{"compound": "Cs₃AuBr₂", "space_group": "I4/mmm", "method": "r2SCAN+rVV10", "hole mass (harmonic mean over directions) [m_e]": 0.869}
{"compound": "TaNb₂MoP₄", "space_group": "P3m1", "system": "on the lattice of TaW2MoP4", "method": "optB86b-vdW", "density of states within about 0.2 eV of the Fermi level [states/eV per atom]": 0.321}
{"compound": "RbK₂ScCl₆", "space_group": "R-3", "method": "r²SCAN", "remark": "doubtful", "hole mass (harmonic mean over directions) [m_e]": 7.469}
{"compound": "MgBeGe₂As₄", "space_group": "I-4", "method": "rSCAN", "mean electron mass [m_e]": 0.21}